Crystal & Case & Theory & Remark & Q$_{Bader}$ of Ge (ground state) [e] & Q$_{Bader}$ of Ge (final state, incl. core-hole charge) [e] \\
\hline
bare Ge(100), with buckled dimers (p(2×2)) & surface Ge atom (bonded to 3 Ge, and to Al of the adsorbate; 0.2 Å below the adsorbate-free surface's top heavy atom) beside the adsorbed product of the step AlMe2(OiPr) → AlMe(OiPr)* + Me*, coverage 0.78 per nm² & r2SCAN on r2SCAN+rVV10 geometries & the product may have lower forms & -0.56 & -0.79 \\